crystal	space group	system	method	remark	result
(010) Ga2Al2P3As surface	#8	5.9 Å thick	DFT (PBEsol)	-	ionization potential (IP) 5.41 eV
In5P2Sb3	Imm2	(100) surface, 4.4 Å film	r2SCAN meta-GGA	-	CBM depth below vacuum 3.59 eV
(11-20) BaCa2S3 surface	#164	6.2 Å thick	PBE+D4	-	CBM depth below vacuum 2.40 eV
Bi2Sb4Te9	#12	-	PET-OMat-S+D3(BJ) (machine-learned potential)	-	heat of formation -0.16 eV/atom
Ge2SnSi3N8	Cm	-	PW91	doubtful: it includes the strain energy of another functional's geometry	heat of formation -0.40 eV/atom
(11-20) In4GaAs2Sb3 surface	#160	6.8 Å thick	DFT (PBE)	-	mean nearest-neighbor separation 2.705 Å; film thickness (nucleus to nucleus) 5.303 Å; separation of the closest pair of atoms 2.517 Å
BN (boron nitride)	#187	2D form, N = 4 layers	DFT-LDA	-	hole eff. mass (directional harmonic avg.) 0.896 m_e
NbWS3Se	#156	neutral Se-on-S antisite defect (site 1 of 3), 24-site supercell, all Δμ = 0 relative to the elemental phases	DFT-LDA	doubtful: it includes the strain energy of another functional's geometry	ΔE_f 0.51 eV